Relaxed structures from a DFT study of the aqueous cleavage of the B-O bond of B(OH)F-OSi(OH)3 (a cluster model of borosilicate glass) by water (helped by NH3); 3 further explicit waters

They can include metastable forms and fragments. Learned potentials proposed many of the starting structures.

The reactants' complex (1 B, 1 F, 15 H, 1 N, 9 O and 1 Si atoms, singlet), relaxed in B3LYP-D4 in a continuum of water:
28
pbc="F F F"
O -3.522 0.058 0.134
Si -1.92 -0.138 -0.221
O -1.162 1.25 -0.186
O -1.851 -0.945 -1.652
O -1.328 -1.23 0.905
B -1.176 -1.402 2.241
O -0.702 -0.516 3.139
F -1.509 -2.628 2.737
O 0.847 1.621 -1.815
N 2.319 0.646 0.426
O 0.702 -0.93 -2.686
O 1.434 -1.984 -0.227
O 0.168 1.688 1.964
H -4.078 -0.735 0.153
H -0.396 1.613 1.114
H -0.973 -1.006 -2.095
H -0.39 0.353 2.754
H 0.738 2.422 -2.348
H 0.025 1.544 -1.228
H 2.088 -0.365 0.297
H 2.085 1.137 -0.459
H 3.308 0.766 0.659
H 0.854 0.041 -2.553
H 0.938 -1.13 -3.604
H 1.243 -1.733 -1.159
H 0.556 -2.005 0.192
H -0.012 2.557 2.353
H 1.713 1.051 1.168

The products' complex (1 B, 1 F, 15 H, 1 N, 9 O and 1 Si atoms, singlet), relaxed in B3LYP-D4 in a continuum of water:
28
pbc="F F F"
O -2.727 0.279 -0.878
Si -1.184 0.446 -1.425
O -1.209 -0.052 -3.007
O -0.121 -0.373 -0.542
O -0.856 2.055 -1.487
B 0.78 0.154 2.771
O 2.033 0.457 2.362
F 0.563 0.224 4.116
O -0.281 -0.214 2.019
N 0.13 -2.992 -0.501
O 1.799 2.729 -1.637
O 2.348 0.398 -0.301
O -2.989 0.349 1.858
H -2.863 0.327 0.1
H -1.372 -0.993 -3.17
H -0.742 -3.43 -0.184
H 2.186 0.416 1.379
H -0.167 -0.259 1.006
H -2.047 0.19 2.093
H 0.091 2.333 -1.555
H 0.879 -3.237 0.156
H 0.368 -3.364 -1.427
H 2.023 3.493 -1.084
H 2.147 1.944 -1.149
H 1.418 0.046 -0.486
H 2.967 -0.253 -0.665
H -3.184 1.24 2.185
H 0.011 -1.913 -0.545

An intermediate (1 B, 1 F, 15 H, 1 N, 9 O and 1 Si atoms, singlet), relaxed in B3LYP-D4 in a continuum of water:
28
pbc="F F F"
O 1.017 1.599 1.052
Si 1.662 0.888 -0.283
O 2.226 -0.595 0.117
O 2.966 1.818 -0.663
O 0.615 0.859 -1.499
B -0.651 0.311 -1.953
O -1.659 0.426 -0.884
F -1.07 1.097 -3.091
O 0.366 0.07 3.223
N -1.289 -1.291 1.354
O -1.424 2.615 0.667
O -0.56 -1.097 -2.367
O 0.486 -2.611 -0.427
H 0.151 2.08 0.937
H 1.642 -1.38 -0.041
H 3.546 1.508 -1.373
H -2.159 -1.677 1.731
H 0.715 0.642 2.497
H -2.539 0.186 -1.21
H -0.732 -0.842 2.116
H -0.724 -2.04 0.915
H -1.497 -0.595 0.603
H -1.463 3.427 0.14
H -1.633 1.879 0.035
H 0.079 -2.155 -1.218
H 0.002 -1.186 -3.15
H 0.807 -3.471 -0.737
H 1.121 -0.465 3.509

An intermediate (1 B, 1 F, 15 H, 1 N, 9 O and 1 Si atoms, singlet), relaxed in B3LYP-D4 in a continuum of water:
28
pbc="F F F"
O -2.226 -0.316 -1.565
Si -0.658 -0.737 -1.286
O 0.292 0.517 -0.93
O -0.271 -1.516 -2.686
O -0.559 -1.788 -0.023
B -0.167 -1.501 1.327
O -1.276 -0.982 2.095
F 0.428 -2.632 1.943
O 2.863 0.275 -1.649
N -1.045 2.681 -0.087
O -2.948 0.773 0.88
O 3.305 -1.283 0.538
O 0.962 -0.417 1.314
H -2.673 0.078 -0.782
H 1.878 -0.812 1.141
H 0.643 -1.821 -2.785
H -1.022 -0.761 3.003
H 1.889 0.399 -1.461
H 2.903 -0.171 -2.509
H -0.442 1.889 -0.483
H -1.86 2.236 0.377
H -1.368 3.299 -0.839
H -2.407 0.142 1.423
H -3.839 0.768 1.261
H 4.064 -0.944 1.036
H 3.274 -0.747 -0.299
H 0.774 0.141 0.452
H -0.514 3.232 0.594
